Calculated properties

optB88-vdW//r2SCAN+rVV10 gives the reaction Ru(tmm)(CO)3 → C7H5O3Ru* + H* (by C-H scission; Ru(tmm)(CO)3 = tricarbonyl(trimethylenemethane)ruthenium) at a full inhibitor layer of 3-hexyne (bound by hexyne → C6H9* + ½ H2; 3.3 per nm²), less one molecule per cell, on clean (110) facet of Mo (1.54 nm² surface unit cell) (remark: not checked against measurements) an energy change of reaction from isolated reactants to adsorbed products of -1.30 eV.
HSE06-D3(BJ)//r2SCAN+rVV10 predicts that the reaction O-H* + HfCl4 → O-HfCl3* + HCl at a full inhibitor layer of (dimethylamino)trimethylsilane (bound by SiMe3(NMe2) + H* → SiC3H9* + C2H7N; 2.8 per nm²) on Cu2O(100) with a bridging OH density of 5.6 nm⁻², as a model of the native oxide on Cu (1.43 nm² surface unit cell) (remark: not checked against measurements; the separated products may be too high) has an overall energy change of reaction from isolated reactants to isolated products of 1.67 eV.
PBE0-D3(BJ)/SMD//B3LYP-D4 gives ethylenediamine-promoted Si–Ge bond hydrolysis of the SiGe cluster model Si(GeH3)(OH)2-GeH3 in water (3 additional explicit water molecules, 1 M etchant, associative mechanism) (remark: this method missed its lab check; ωB97M-V's barriers for Ge and SiGe are far above those from measured etch rates) a free energy of activation ΔG_act (25 °C, max. rise from reactants or any prior minimum) of 43.7 kJ/mol and a base-10 logarithm of the per-bond Eyring rate in s⁻¹ at 25 °C and an etchant concentration of 1 mol L⁻¹ of 5.1.
rev-vdW-DF2 gives the reaction HCHO* → HCO* + H* on Si-terminated CoSi2(111) a C-H bond length in the transition state (breaking bond) of 1.57 Å, an absolute value of the transition-state imaginary frequency, frozen slab of 854 cm⁻¹, a Bader charge on the adsorbate in the transition state (net) of -1.24 e and a ZPE difference between transition state and initial state of -0.15 eV.